Formula  Space group  Theory  Remark  Result
Zn<sub>2</sub>Ta<sub>3</sub>NbN<sub>8</sub>  R-3m  DFT (r2SCAN)  -  directionally averaged hole effective mass (harmonic mean) 0.311 m0
CsRbK<sub>2</sub>Pt<sub>2</sub>Te<sub>4</sub>  C2  mBJ  doubtful  electron effective mass m* 0.57 m0